Computed values

* cleavage of bromine from surface-bound CH3Br, with CH3 and Br both staying adsorbed, on Mo5Si3(110) terminated by silicon: rev-vdW-DF2 d(C–Br) at the transition state for the bond being cleaved 2.85 Å, rigid-slab imaginary frequency at the first-order saddle point, given as a positive number 91 1/cm, transition-state net Bader charge of the adsorbate -0.37 e, zero-point energy correction to the forward activation energy -0.12 eV